First-principles data

We ran HISS on Al2GeMnO6 (R3) (on the lattice of MnAl2SnO6) and found that its magnetic moment per atom is 0.50 μB per atom.
When VNi (I41/amd) is calculated with r2SCAN, the magnetic moment per atom is 0.78 μB per atom.
We ran HSE06 on Ge2Rh2U (I4/mmm) (+2.4% uniaxial strain along [100]) and found that its magnetic moment per atom is 0.00 μB per atom.
We ran PBEsol on CrRh4 (I4/m) (-1% biaxial strain in the (001) plane) and found that its magnetic moment per atom is 0.25 μB per atom.
When CuMoO4 (Cmmm) is calculated with HSE12s, the magnetic moment per atom is 0.17 μB per atom.
We ran r2SCAN on Fe2Mn5Pt7 (P4/mmm) (remark: not the ground state) and found that its magnetic moment per atom is 2.15 μB per atom.
When GaMn3Se8V (R3m) is calculated with r2SCAN-L (remark: doubtful), the magnetic moment per atom is 0.54 μB per atom.
We ran r2SCAN on Co2Ni3Pd2 (Cm) and found that its magnetic moment per atom is 0.95 μB per atom.
We ran HSE12s on MnNiO8Te2 (P-3m1) (remark: doubtful: the run may have ended in a false, metastable or unconverged electronic or spin state) and found that its magnetic moment per atom is 0.25 μB per atom.
We ran PBEsol on Cd3MnS3Se (Amm2) and found that its magnetic moment per atom is 0.62 μB per atom.
We ran r2SCAN on AgCr2Se4 (Fd-3m) (spins parallel) and found that its magnetic moment per atom is 0.76 μB per atom.
We ran PBEsol on NiGeO3 (R32) (R32 order with 75% unlike pairs) and found that its magnetic moment per atom is 0.40 μB per atom.
When Al2FeIr2PdTi2 (P-4m2) is calculated with r2SCAN, the magnetic moment per atom is 0.10 μB per atom.
We ran HSE06 on CeRbTe2 (R-3m) and found that its magnetic moment per atom is 0.25 μB per atom.
When BMnPb (P21/m) (spins up-down-up-down) is calculated with optB86b-vdW+SOC, the magnetic moment per atom is 0.00 μB per atom.
We ran BLYP+SOC on La2LiO6Ru (C2/m) and found that its magnetic moment per atom is 0.30 μB per atom.
When Al5Co (P-3m1) is calculated with PBEsol, the magnetic moment per atom is 0.09 μB per atom.
We ran PBEsol+SOC on Co9Ga2Zn (P4/mmm) (-4.5% biaxial strain in the (001) plane) and found that its magnetic moment per atom is 1.00 μB per atom.
When ZrTiCoSi2 (I-4m2) is calculated with r2SCAN, the magnetic moment per atom is 0.33 μB per atom.
We ran PBEsol on ordered MnGa0.2Al0.8 (P4/mmm) and found that its magnetic moment per atom is 0.92 μB per atom.
When CoNi5Pd (Imm2) is calculated with OFR2, the magnetic moment per atom is 0.78 μB per atom.
We ran LDA+U on Br3Np (P63/m) and found that its magnetic moment per atom is 1.00 μB per atom.
We ran LDA on GaGdHg (P63/mmc) and found that its magnetic moment per atom is 2.41 μB per atom.
We ran TM on Ni3In (Pm-3m) (spins alternating (111) planes) and found that its magnetic moment per atom is 0.00 μB per atom.